Computed values

1. zinc-blende Ge0.5Si0.5 (F-43m), calcium dopant on a germanium site: HSE06 hybrid DFT distance from the Ca atom to its nearest neighbour, Si (charge +1) 2.74 Å, displacement of the Ca atom from the lattice site (charge +1) 1.17 Å